DFT results

When FeC2N2SeS in Cm is calculated with PBEsol+SOC (remark: not the ground state; doubtful: it includes the strain energy of another functional's geometry), the energy of mixing from FeC2N2S2 and FeC2N2Se2 in the C2/m structure is 1.598 meV/atom.